DFT results

MnPdSeS$_3$ (Cm), ε_[010] = -0.8%, uniaxial; M06-SX; theoretical band gap E$_g$ 0.00 eV